| formula | space group | method | result |
|---|---|---|---|
| PdPt4Se8 | R-3m | DFT-HSE06 | calculated band gap including spin-orbit coupling 0.00 eV |
| ScAg3Al2 | P63/mmc | DFT-r2SCAN | average Bader volume of Sc 11.7 Å^3; average Bader volume of Ag 22.2 Å^3; average Bader volume of Al 13.4 Å^3 |
| CaAg2Sb2 | Cmcm | DFT-r2SCAN | Vzz(Ca) 0.30 ×10²¹ V/m²; (Vxx − Vyy)/Vzz at the Ca site 0.86; magnitude of CQ(Ca) 0.292 MHz; maximum calcium nuclear quadrupole resonance (NQR) frequency 0.058 MHz |
| Fe7Co | Pmmm | DFT-r2SCAN | plasma frequency 6.08 eV; Fermi-surface rms average of vF 5.24 ×10⁵ m/s; product of electrical resistivity ρ and carrier mean free path λ 9.20 ×10⁻¹⁶ Ω m²; lowest free-carrier plasma energy 5.95 eV; ħω_p (max) 6.15 eV; figure of merit ρλ along the optimal transport axis 7.59 ×10⁻¹⁶ Ω m² |
| K2BaUF8 | I-4m2 | r2SCAN+U | E_f -3.79 eV atom⁻¹ |
| CrNi2Pd6 | Fmmm | DFT-r2SCAN | average Bader volume of Cr 9.9 Å^3; average Bader volume of Ni 10.9 Å^3; average Bader volume of Pd 15.6 Å^3 |
| aluminum monotelluride | C2/m | r2SCAN+rVV10 | electron effective mass 0.61 m0 |
| Ag5InF8 | C2/m | DFT-r2SCAN | splitting of the top two valence bands 0.01 eV |
| Sc3TiAl4 | P4/mmm | DFT-r2SCAN | volume 18.4 Å³/atom |
| Rb3Ca2SnCl9 | P-3m1 | r2SCAN+rVV10 | effective mass of conduction electrons within the a–b plane 0.66 m0; electron m* (∥ c) 4.7 m0 |
| K3Li2PdF9 | P-3m1 | DFT-r2SCAN | electron effective mass 4.40 m0 |
| KLaS4 | P4/nbm | r2SCAN+rVV10 | average Bader volume of K 21.1 Å^3; average Bader volume of La 20.4 Å^3; average Bader volume of S 26.8 Å^3 |
| Co4NiRh2Pt2 | C2/m | DFT-HSE06 | calculated energy band gap 0.00 eV |
| Sc5Ga2Bi | I4/mcm | DFT-r2SCAN | calculated band gap including spin-orbit coupling 0.00 eV |
| YAsOSe2 | P4/nmm | r2SCAN+rVV10 | average Bader volume of Y 13.3 Å^3; average Bader volume of As 18.8 Å^3; average Bader volume of O 12.2 Å^3; average Bader volume of Se 28.8 Å^3 |
| BiFeO3 | C2/m | DFT-HSE06 | calculated energy band gap 3.33 eV |
| Ba8PtP2 | C2/m | DFT-r2SCAN | nearest-neighbour bond length d(Ba–Pt) 3.16 angstrom; nearest-neighbour bond length d(Ba–P) 3.18 angstrom |
| K3Na2I5 | Immm | r2SCAN+rVV10 | splitting of the top two valence bands 0.00 eV |
| TaNbCTe2 | P3m1 | r2SCAN+rVV10 | magnitude of CQ(Nb) 9.13 MHz; maximum niobium nuclear quadrupole resonance (NQR) frequency 1.52 MHz; Vzz(C) 0.07 ×10²¹ V/m²; (Vxx − Vyy)/Vzz at the C site 0.00 |
| SrLaCuGaO5 | Cc | DFT-r2SCAN | rate of change of the band gap with pressure 0.1 meV/GPa; calculated band gap volume deformation potential -0.01 eV; calculated derivative of the smallest direct gap with respect to ln V -0.87 eV; volume scaling exponent of the magnetic moment 0.27; bulk modulus 120 GPa |
| Sc5SeS4 | R-3m | DFT-r2SCAN | stiffness matrix element C11 171 GPa; stiffness matrix element C12 55.5 GPa; stiffness matrix element C13 79.4 GPa; stiffness matrix element C33 150 GPa; stiffness matrix element C44 79.9 GPa; stiffness matrix element C14 31.8 GPa |
| thallium hexafluoroarsenate | R-3 | r2SCAN shifted to the HSE06 gap | refractive index for 589 nm light polarised normal to the c axis 1.59; n (E ∥ c, λ = 589 nm) 1.60 |
| calcium diselenite | Pbca | r2SCAN with spin–orbit coupling | spin-orbit-induced spin splitting in the valence band 0.00 meV; linear-in-k valence-band spin-splitting parameter 0.00 eV Å; conduction-band spin splitting 0.00 meV; conduction band spin splitting parameter αc 0.00 eV Å |
| Cs2AuF4 | P4/mmm | r2SCAN shifted to the HSE06 gap | static refractive index n(0) 1.54; optical dielectric constant 2.38; refractive index at 589 nm 1.56; Δn (long-wavelength limit) 0.042; optical birefringence at 589 nm 0.051; Abbe value 32 |